DFT results

At the r2SCAN level, Ti₃Mo₂Pd (P4/mmm, No. 123) shows a hyperbolic window width of 0.00 eV and an average interband ε₂ between 800 and 2500 nm of 58.